When the net deposition reaction ZrF4 (g) + 8 SiH3Cl (g) -> ZrSi2 (s) + 4 SiCl2 (g) + 2 SiF2 (g) + 12 H2 (g) is calculated with RPBE//rev-vdW-DF2 (remark: this method missed its lab check, putting depositions too far uphill), the ZPE-uncorrected reaction energy (electronic energies only) is 7.93 eV, the reaction free energy at 200 °C with each gas at 1 bar is 2.14 eV, the reaction free energy at 300 °C with each gas at 1 bar is 1.07 eV and the reaction free energy at 400 °C with each gas at 1 bar is -0.01 eV. We ran r2SCAN+rVV10//rev-vdW-DF2 on the reaction Ru(dmpd)2(g) + 11 O2(g) → Ru(s) + 8 CO2(g) + 6 CO(g) + 11 H2(g) (dmpd: 2,4-dimethylpentadienyl) (remark: this method missed its lab check, putting depositions too far uphill) and found that its ZPE-uncorrected reaction energy (electronic energies only) is -33.25 eV, its reaction free energy at 200 °C with each gas at 1 bar is -43.50 eV, its reaction free energy at 300 °C with each gas at 1 bar is -45.20 eV and its reaction free energy at 400 °C with each gas at 1 bar is -46.93 eV. We ran rev-vdW-DF2 on the reaction Ti(N(CH3)2)4(g) + 2/3 Si3H8(g) → TiSi2(s) + 2 HN(CH3)2(g) + 2 CH3NCH2(g) + 8/3 H2(g) (remark: this method missed its lab check, putting depositions too far uphill) and found that its ZPE-uncorrected reaction energy (electronic energies only) is 2.00 eV, its reaction free energy at 200 °C with each gas at 1 bar is -1.23 eV, its reaction free energy at 300 °C with each gas at 1 bar is -1.85 eV and its reaction free energy at 400 °C with each gas at 1 bar is -2.47 eV. We ran rev-vdW-DF2 on the reaction TiI4(g) + 3/2 (CH3)3CNH2(g) → TiN(s) + CH3C(CH2)CH3(g) + 1/2 CH3C(CH3)NH(g) + 1/2 CH3I(g) + 7/2 HI(g) (remark: this method missed its lab check, putting depositions too far uphill) and found that its ZPE-uncorrected reaction energy (electronic energies only) is 2.80 eV, its reaction free energy at 200 °C with each gas at 1 bar is 0.22 eV, its reaction free energy at 300 °C with each gas at 1 bar is -0.20 eV and its reaction free energy at 400 °C with each gas at 1 bar is -0.61 eV. When the reaction Ni(acac)2(g) + 6 NH3(g) → Ni(s) + 6 HCN(g) + 4 CO(g) + 13 H2(g) (acac: acetylacetonate) is calculated with r2SCAN+rVV10//rev-vdW-DF2 (remark: this method missed its lab check, putting depositions too far uphill), the ZPE-uncorrected reaction energy (electronic energies only) is 21.38 eV, the reaction free energy at 200 °C with each gas at 1 bar is 7.65 eV, the reaction free energy at 300 °C with each gas at 1 bar is 5.46 eV and the reaction free energy at 400 °C with each gas at 1 bar is 3.24 eV. When the reaction Ti(CH3)2Cp2(g) + 11 AlH3(N(CH3)3)(g) → Al3Ti(s) + AlCp(g) + 7 AlH2(CH3)(g) + 11 N(CH3)3(g) + 9/2 H2(g) is calculated with RPBE//rev-vdW-DF2 (remark: this method missed its lab check, putting depositions too far uphill), the ZPE-uncorrected reaction energy (electronic energies only) is 0.91 eV, the reaction free energy at 200 °C with each gas at 1 bar is -8.04 eV, the reaction free energy at 300 °C with each gas at 1 bar is -9.84 eV and the reaction free energy at 400 °C with each gas at 1 bar is -11.62 eV. We ran r2SCAN+rVV10//rev-vdW-DF2 on the reaction Ru(dmbd)(CO)3(g) + AlH(CH3)2(g) → RuAl(s) + 25/14 CHCCCH(g) + 3 CO(g) + 5 H2(g) + 6/7 CH4(g) (dmbd: 2,3-dimethylbutadiene) (remark: this method missed its lab check, putting depositions too far uphill) and found that its ZPE-uncorrected reaction energy (electronic energies only) is 10.59 eV, its reaction free energy at 200 °C with each gas at 1 bar is 3.96 eV, its reaction free energy at 300 °C with each gas at 1 bar is 2.82 eV and its reaction free energy at 400 °C with each gas at 1 bar is 1.68 eV. When the reaction WBr5(g) + 5/2 CH3OH(g) → W(s) + 5/2 HCHO(g) + 5 HBr(g), per W atom deposited is calculated with r2SCAN+rVV10//rev-vdW-DF2 (remark: this method missed its lab check, putting depositions too far uphill), the ZPE-uncorrected reaction energy (electronic energies only) is 4.32 eV, the reaction free energy at 200 °C with each gas at 1 bar is 1.06 eV, the reaction free energy at 300 °C with each gas at 1 bar is 0.54 eV and the reaction free energy at 400 °C with each gas at 1 bar is 0.01 eV. We ran r2SCAN+rVV10//rev-vdW-DF2 on the reaction 2 NiCp(NO)(g) + 3 Al(CH3)3(g) → Ni2Al3(s) + 2 CpH(g) + HCN(g) + 2 CO(g) + 1/2 N2(g) + 6 CH4(g) (remark: this method missed its lab check, putting depositions too far uphill) and found that its ZPE-uncorrected reaction energy (electronic energies only) is -6.22 eV, its reaction free energy at 200 °C with each gas at 1 bar is -9.70 eV, its reaction free energy at 300 °C with each gas at 1 bar is -10.38 eV and its reaction free energy at 400 °C with each gas at 1 bar is -11.05 eV. When the reaction 3 Al(C2H5)3(g) + 1/2 [NiCl2]2(g) → NiAl(s) + 2 Al(C2H5)2Cl(g) + 5/2 C2H4(g) + 5/2 C2H6(g) is calculated with optB88-vdW//rev-vdW-DF2 (remark: this method missed its lab check, putting depositions too far uphill), the ZPE-uncorrected reaction energy (electronic energies only) is -4.08 eV, the reaction free energy at 200 °C with each gas at 1 bar is -6.07 eV, the reaction free energy at 300 °C with each gas at 1 bar is -6.47 eV and the reaction free energy at 400 °C with each gas at 1 bar is -6.85 eV. We ran optB88-vdW//rev-vdW-DF2 on the reaction Pt(CH3)3Cp(g) + 23/2 O2(g) → Pt(s) + 8 CO2(g) + 7 H2O(g) (remark: this method missed its lab check, putting depositions too far uphill) and found that its ZPE-uncorrected reaction energy (electronic energies only) is -49.18 eV, its reaction free energy at 200 °C with each gas at 1 bar is -50.06 eV, its reaction free energy at 300 °C with each gas at 1 bar is -50.31 eV and its reaction free energy at 400 °C with each gas at 1 bar is -50.57 eV. When the reaction 5 TiCl4(g) + 3 SiCl4(g) + 16 H2(g) → Ti5Si3(s) + 32 HCl(g) is calculated with optB88-vdW//rev-vdW-DF2 (remark: this method missed its lab check, putting depositions too far uphill), the ZPE-uncorrected reaction energy (electronic energies only) is 28.80 eV, the reaction free energy at 200 °C with each gas at 1 bar is 22.99 eV, the reaction free energy at 300 °C with each gas at 1 bar is 21.75 eV and the reaction free energy at 400 °C with each gas at 1 bar is 20.54 eV. We ran optB88-vdW//rev-vdW-DF2 on the reaction Sc(Me-amd)3(g) + 13/2 Si2Cl6(g) → ScSi(s) + 12 SiCl2(g) + 3 C2H2(g) + 6 HCN(g) + 15 HCl(g) (Me-amd: N,N'-dimethylacetamidinate) (remark: this method missed its lab check, putting depositions too far uphill) and found that its ZPE-uncorrected reaction energy (electronic energies only) is 49.49 eV, its reaction free energy at 200 °C with each gas at 1 bar is 25.29 eV, its reaction free energy at 300 °C with each gas at 1 bar is 20.90 eV and its reaction free energy at 400 °C with each gas at 1 bar is 16.53 eV. We ran optB88-vdW//rev-vdW-DF2 on the reaction Cu(P(CH3)3)(acac)(g) + [AlCl3]2(g) + 2 H2(g) → CuAl(s) + Al(acac)Cl2(g) + P(CH3)3(g) + 4 HCl(g) (acac: acetylacetonate) (remark: this method missed its lab check, putting depositions too far uphill) and found that its ZPE-uncorrected reaction energy (electronic energies only) is 2.60 eV, its reaction free energy at 200 °C with each gas at 1 bar is 1.24 eV, its reaction free energy at 300 °C with each gas at 1 bar is 0.97 eV and its reaction free energy at 400 °C with each gas at 1 bar is 0.70 eV.